Simulation summary

TaRu16Si15 (Pmmm) | r²SCAN | centre of the filled Ru d states: -3.88 eV
TaVSbTe6 (No. 143) | r²SCAN+rVV10 (remark: the magnetic order is undecided) | largest atomic moment: 2.06 μB | magnetisation: 0.03 T | size of the spin polarisation at Fermi level: 29 % | lead of parallel spins over the best other order: -2 meV per magnetic atom
Li8Mn3GeO9 (No. 8) | r²SCAN+U | density: 3.22 g/cm³
SrFeSi2O6 (No. 60) | r²SCAN+U | magnetic moment: 0.00 μB per atom
Zn3O2Se (P21), no spin | r²SCAN+rVV10 | theoretical least direct gap: 1.20 eV
CsGeI3 (cesium triiodogermanate) (No. 19) | r²SCAN | bulk modulus: 9 GPa
Sc2O3 (scandium sesquioxide) (No. 71), non-spin-polarized | r²SCAN+U | theoretical band gap: 3.85 eV; vs experimental value: Sc2O3 (cubic, Ia-3): band gap = 6.0 eV
MnFe4N5 (No. 119) | r²SCAN | shear modulus: 57 GPa | Young's modulus: 152 GPa
Cu2Se3 (No. 36) | HSE06+D3 | theoretical band gap: 0.00 eV
MoPO4 (Cmcm) | r²SCAN | shear modulus: 46 GPa | Young's modulus: 120 GPa
VTe4 (No. 124) | r²SCAN+rVV10 | formation energy: -0.24 eV per atom
PuCmFe4 (No. 164) | r²SCAN | bulk modulus: 89 GPa
GdCoGe (No. 129) | r²SCAN | theoretical band gap: 0.00 eV
InHfSbS5 (Pnma) | r²SCAN+rVV10 | formation energy: -1.00 eV per atom
C15 HfFe2 (Fd-3m) | r²SCAN | volume: 14.5 Å³ per atom
ScTa2Os4IrB2 (P4/mbm) | r²SCAN | volume: 13.6 Å³ per atom